- Si₃₂C₁₆O₄₈H₃₂ supercell representing OSG (SiCOH) with one CH₂ bridge per three oxygen bridges, one Ar atom, at one cell's bottleneck, in a ring of 10 Si, 3 C and 7 O atoms, centred 1.68 Å from the nearest atom of the undisturbed glass, closest contact Ar to H 2.31 Å, at the transition state: r2SCAN+rVV10 (remark: the glass is a bond-switching model) Bader charge on Ar -0.01 e, largest single-atom displacement of the glass network 1.02 Å, glass strain energy 0.60 eV